First-principles data

[RPA+ on HSE06's orbitals] monoclinic HfO₂, diffusion of interstitial K, +1 charge state (remark: this method missed its lab check): migration barrier (along [0 1 0]) = 2.39 eV
[RPA+ on r²SCAN's orbitals] corundum Al₂O₃, Al-vacancy-assisted migration of Al-site In, -3 charge state (remark: this method missed its lab check): migration barrier (in all three dimensions) = 2.73 eV
[CCSD(T) embedded in RPA+] hexagonal BN, N-vacancy-assisted migration of N-site P, +1 charge state (remark: r2SCAN's value in the smaller cell, where this and the later corrections are taken, differs from the larger cell's by 0.21 eV; this method missed its lab check): migration barrier (within the (0 0 1) plane) = 5.42 eV
[HSE] ZnO in P63mc, Br migration by the interstitial mechanism, wurtzite, charge +1 (remark: In r2SCAN a form with the displaced host atom further from the guest, or the host further rearranged, lies up to 0.2 eV below the lowest compact form): migration barrier (within the (0 0 1) plane) = 0.60 eV
[r²SCAN] 4H-SiC, diffusion of interstitial As, +3 charge state (remark: this method missed its lab check): migration barrier (within the (0 0 1) plane) = 2.30 eV